First-principles data

HgCd2Te3 in Cmc21
functional: r2SCAN+rVV10
Te 5p PDOS per atom integrated over occupied states: 5.0
barycentre of the filled part of the Te 5p band referenced to the valence band edge Ev: -2.14 eV

FeOTe in Pmma
functional: r2SCAN+rVV10
Fe 3d PDOS per atom integrated over occupied states: 6.1
centroid of the occupied Fe 3d PDOS (EF = 0): -4.04 eV
O 2p PDOS per atom integrated over occupied states: 5.2
centroid of the occupied O 2p PDOS (EF = 0): -4.64 eV
Te 5s PDOS per atom integrated over occupied states: 1.9
centroid of the occupied Te 5s PDOS (EF = 0): -11.77 eV

NaMg2(SeO3)2(OH) in Pnma
functional: r²SCAN
H 1s PDOS per atom integrated over occupied states: 0.3
barycentre of the filled part of the H 1s band referenced to the valence band edge Ev: -5.43 eV
Se 4p PDOS per atom integrated over occupied states: 2.1
barycentre of the filled part of the Se 4p band referenced to the valence band edge Ev: -4.53 eV
O 2p PDOS per atom integrated over occupied states: 5.1
barycentre of the filled part of the O 2p band referenced to the valence band edge Ev: -2.41 eV

YAm2O6 in Immm
functional: r²SCAN
O 2p PDOS per atom integrated over occupied states: 4.7
centroid of the occupied O 2p PDOS (EF = 0): -3.01 eV

F₁₂K₆Sn in R3̄
functional: r²SCAN
K 3p PDOS per atom integrated over occupied states: 6.0
centroid of the occupied K 3p PDOS (EF = 0): -10.47 eV
Sn 5s PDOS per atom integrated over occupied states: 0.5
centroid of the occupied Sn 5s PDOS (EF = 0): -6.92 eV
Sn 5p PDOS per atom integrated over occupied states: 0.7
centroid of the occupied Sn 5p PDOS (EF = 0): -4.68 eV

C18H13BrS in P-1
functional: r2SCAN+rVV10
C 2p PDOS per atom integrated over occupied states: 3.1
H 1s PDOS per atom integrated over occupied states: 0.7
barycentre of the filled part of the H 1s band referenced to the valence band edge Ev: -6.02 eV
S 3p PDOS per atom integrated over occupied states: 4.1
barycentre of the filled part of the S 3p band referenced to the valence band edge Ev: -3.18 eV
Br 4p PDOS per atom integrated over occupied states: 5.1

BiCu₅La₁₂ in Immm
functional: r²SCAN
La 5d PDOS per atom integrated over occupied states: 2.3
centroid of the occupied La 5d PDOS (EF = 0): -1.33 eV
La 4f PDOS per atom integrated over occupied states: 0.1
centroid of the occupied La 4f PDOS (EF = 0): -1.20 eV
Cu 3d PDOS per atom integrated over occupied states: 9.6
centroid of the occupied Cu 3d PDOS (EF = 0): -3.31 eV

SmCoB5O10 in P21/c
functional: r2SCAN+U
Sm 5d PDOS per atom integrated over occupied states: 1.1
barycentre of the filled part of the Sm 5d band referenced to the valence band edge Ev: -3.52 eV
Co 3d PDOS per atom integrated over occupied states: 7.2
barycentre of the filled part of the Co 3d band referenced to the valence band edge Ev: -2.38 eV
B 2p PDOS per atom integrated over occupied states: 1.1
barycentre of the filled part of the B 2p band referenced to the valence band edge Ev: -5.83 eV